{"compound": "HCOOH on (CH3)3CN/Mo(321) at a precoverage of 3.0 (CH3)3CN/nm²", "system": "1.67 nm² cell", "method": "rev-vdW-DF2", "remark": "the layer rearranges into a lower form than its reference; the search may have missed a lower arrangement of the layer", "nearest surface Mo distance from adsorbate O [Å]": 2.17, "nearest surface Mo distance from adsorbate C [Å]": 2.31, "longest intra-adsorbate O-C bond length [Å]": 1.46, "d(C–H) in the adsorbate [Å]": 1.10, "d(O–H) in the adsorbate [Å]": 0.99}